Calculated properties

## Ta₄Pd (I4/m)
EAM (force field) results
mean atomic volume: 18 Å3/atom